Calculated properties

CaF2(111), ligand transfer F* + HCl → Cl* + HF, which hands Cl to a top Ca atom (originally bonded to 7 F), 1.52 nm² cell; r2SCAN+rVV10; Cl-Ca separation at the saddle point (bond formed in the reaction) 3.46 Å; H-F separation at the saddle point (bond formed in the reaction) 1.05 Å; interatomic H-Cl distance in the activated complex (bond cleaved by the reaction) 1.65 Å; interatomic F-Ca distance in the activated complex (bond cleaved by the reaction) 2.82 Å; lower bound on the imaginary-mode wavenumber of the transition state 67 1/cm